a-Ta2O5 (4.7 OH/nm²), MoO2Cl2 adsorbed on a full inhibitor layer of (dimethylamino)trimethylsilane (bound by SiMe3(NMe2) + H* → SiC3H9* + C2H7N; 3.9 per nm²), less one molecule per cell,, lateral cell area 1.27 nm², under 10 Pa of gas | transition-state theory on rev-vdW-DF2//r2SCAN+rVV10 (remark: not checked against measurements; one patch of a glass that a learned potential made; the slab has a lower form; with estimated vibrations) | log10 of the equilibrium fractional coverage by the intact molecule at 400 °C, ignoring reactions -8.9
amorphous-phase InGaZnO4, O atom (bonded to 1 In, 2 Ga and 1 Zn; 3.14 Å from the defect) at an O vacancy (charge 0; the missing O was bonded to 1 In, 1 Ga and 1 Zn; nearest metals Zn at 1.7 Å, Ga at 1.7 Å, In at 2.5 Å, Ga at 2.6 Å and In at 2.9 Å) | DFT (r2SCAN) (remark: not checked against measurements; a learned potential made the glass; includes a lasting rearrangement of the glass; with the core hole its sign may differ) | ΔEB(O 1s, initial state) with respect to the pristine-film O average -0.28 eV | O 1s binding energy shift in the initial-state approximation, relative to the same atom without the defect -0.22 eV
MoO(OH) adsorbed on Si-terminated Mo3Si(110) | r2SCAN+rVV10//rev-vdW-DF2 (remark: the same calculation in rev-vdW-DF2 missed its lab check) | energy of formation from Mo(s), H2O(g) and H2(g) -1.34 eV
zinc-blende GeSi (space group F-43m), interstitial K | r2SCAN with HSE06 band edges + a hydrogenic model with r2SCAN's band mass (remark: a lower state may be missing) | E(+/0) - E_VBM 1.07 eV | E_CBM - E(+/0) 0.02 eV
diffusion of the interstitial H along the Σ19 (331)[1-10] symmetric tilt grain boundary in diamond-cubic Si, q = 0 | DFT (r2SCAN) (remark: not checked against measurements) | change in defect formation energy on segregation from bulk Si (negative values favour segregation) -0.44 eV
CH3CCH_ads on iridium (111) | RPBE//rev-vdW-DF2 (remark: the same calculation in rev-vdW-DF2 missed its lab check on binding energies) | free energy of adsorption with harmonic vibrational contributions at 200 °C and 10 Pa -0.75 eV | free energy of adsorption with harmonic vibrational contributions at 300 °C and 10 Pa -0.48 eV | free energy of adsorption with harmonic vibrational contributions at 400 °C and 10 Pa -0.21 eV
Zr(MeCp)2Me(OMe) adsorbed on hydroxylated α-Al2O3(0001), with 15.3 bridging OH per nm², molecular adsorption, coverage 0.73 nm⁻² | rev-vdW-DF2//r2SCAN+rVV10 (remark: not checked against measurements) | Ead (negative values indicate attraction to the surface) -0.85 eV
HBr/m-ZrO2(-111) at a coverage of 6.8 HBr per nm², starting from the clean surface, removal of one surface atom as ZrBr4(g), A = 1.33 nm² per surface cell | RPBE//r2SCAN+rVV10 (remark: not checked against measurements; a rebuilt layer, which a real surface needn't reach; an upper bound) | energy cost of removal at the easiest site found, with any ligands abstracted from the surface 0.17 eV
pseudomorphic Co monolayer on Rh(111) | DFT (PBEsol) (remark: the added element's arrangement is assumed) | d-band center of surface-layer Co relative to the Fermi level -1.33 eV
CH3C(O)CHCC* → CH2C(O)CHCC* + H* on the Si-terminated CoSi2(111) surface | optB88-vdW//rev-vdW-DF2 (remark: not checked against measurements; the surface itself rearranges) | ΔEr (each adsorbed species calculated separately) 0.60 eV
fluorinated rutile SnO2(110) (9.3 F/nm²), reaction Sn(hfac)4* → Sn vacancy + Sn(hfac)4(g) at a top Sn atom (originally bonded to 5 O and 1 F), A = 1.29 nm² per surface cell | HSE06-D3(BJ)//r2SCAN+rVV10 (remark: not checked against measurements; a state may be metastable; crowded by its periodic images; sensitive to the slab's thickness; the last uptake includes an O atom's return to its site) | desorption energy of the etching product 1.33 eV
(101) face of alpha-cristobalite SiO2 carrying 4.9 hydroxyls per square nanometre as single silanols, surface O atom (bonded to Si, and to Hf of the adsorbate; level with the adsorbate-free surface's top heavy atom; one of 2 alike) beside the adsorbed product of the step O-H* + O-Hf(NEtMe)3* → (O)2Hf(NEtMe)2* + HNEtMe (earlier: Hf(NEtMe)4 binds at O-H and loses NEtMe as HNEtMe), adsorbate coverage of 0.61 per nm² | PBEsol ΔSCF on r2SCAN+rVV10 geometries (remark: its lab check passed, but had no case like this; the product may have lower forms) | O 1s core ionization energy (relative to the vacuum level of the surface with no adsorbate, calibrated using one experimental peak) 537.00 eV | binding energy offset of the oxygen 1s photoemission peak from the substrate's own peak -0.94 eV
reaction Co(SiH3)(g) + e⁻ → Co⁺(g) + SiH3(g) + 2e⁻ | r2SCAN-D4//ωB97X-D3(BJ) (remark: not checked against measurements) | 0 K thermochemical limit for the reaction 10.38 eV
single Cd atom on freestanding monolayer h-BN with one N vacancy, binding site reached from above, in-plane periodic sheet, 71 atoms per cell excluding the adatom | r2SCAN+rVV10 | top filled electronic level, measured from the vacuum level on the side where the atom sits -3.87 eV | ε_LUMO relative to E_vac on the atom's side -2.66 eV
the reaction MoO2(HCl)N* → MoO2N* + HCl* on Mo/N-terminated β-Mo2N(001) | harmonic transition-state theory on r2SCAN+rVV10//rev-vdW-DF2 (remark: the same calculation in rev-vdW-DF2 missed its lab check on barriers; only an estimate, as no saddle converged; further bonds break past the saddle) | log10(k1/s⁻¹), forward step, T = 200 °C 11.9 | log10(k1/s⁻¹), forward step, T = 300 °C 12.0 | log10(k1/s⁻¹), forward step, T = 400 °C 12.0 | log10 of the reverse rate coefficient in s⁻¹ per surface site at 300 °C, for unit coverages of the reacting species 10.7
gas-phase reaction ZnClBr → ZnBr + Cl | PBE0-D3(BJ) | reaction enthalpy for bond cleavage at 298 K 418.6 kJ mol⁻¹ | molar reaction entropy Δ_rS_m at 298 K and 1 bar 131 J/(mol K)
WO3(001) (monoclinic phase, bare surface), etch step CH3F(g) → CH3 (on 1 O) + F (on 1 W) (CH3F breaking its C-F bond), A = 1.08 nm² per surface cell | transition-state theory on rev-vdW-DF2//r2SCAN+rVV10 (remark: not checked against measurements) | log10 of the reaction rate per free site (s⁻¹) from the gas at 1 Torr and 25 °C -17.5 | log10 of the reaction rate per free site (s⁻¹) from the gas at 1 Torr and 250 °C -9.6 | log10 of the reaction rate per free site (s⁻¹) from the gas at 1 Torr and 600 °C -5.1 | log10 of the surface reaction rate constant in s⁻¹ at 25 °C, from the adsorbed state -16.0 | log10 of the surface reaction rate constant in s⁻¹ at 250 °C, from the adsorbed state -4.2 | log10 of the surface reaction rate constant in s⁻¹ at 600 °C, from the adsorbed state 2.2
elementary step CH2NH* → CH2* + NH* on NiAl(110) with mixed Al/Ni termination | optB88-vdW//rev-vdW-DF2 (remark: the same calculation in rev-vdW-DF2 missed its lab check) | reaction barrier measured from the adsorbed reactant 1.02 eV | ETS − E(gas-phase reactant) -0.19 eV
gaseous Ti(NHMe)(OMe)3, name: trimethoxo(methylamido)titanium | ωB97M-V without VV10//ωB97X-D3(BJ) (remark: not checked against measurements) | mean electronic polarisability at zero frequency 17.2 Å³
gaseous Pd(CO)4⁻, doublet, in loosely held pieces, anion of: tetracarbonylpalladium | ωB97X-D3(BJ) | zero-point energy correction 0.746 eV
ZrN (space group Fm-3m), C randomly substituted for N, N-site fraction 12%, overall site fraction 5.8/100 | DFT (PBEsol) | density of states at the Fermi level 0.34 states/(eV atom)
Al3Y (space group P63/mmc), carbon displaced off-center from the aluminum lattice site | PBEsol + defect scattering theory (remark: not checked against measurements; another form has nearly the same energy) | orientationally averaged specific residual resistivity (dilute limit) 33.6 μΩ cm per at.%
the aqueous reaction HCl + Si(OH)2(SiH3)2 → SiCl(OH)2(SiH3) + SiH4, undissociated molecules at 1 mol/L in pure water, no explicit solvent | LC-ωPBE-D3(BJ)/SMD//B3LYP-D4 (remark: checked against only a few measurements) | ΔrG(25 °C) -111.2 kJ mol⁻¹
gaseous Ti(OtBu), name: (tert-butoxo)titanium | r2SCAN-D4//ωB97X-D3(BJ) (remark: not checked against measurements) | vertical detachment energy of the anion 0.64 eV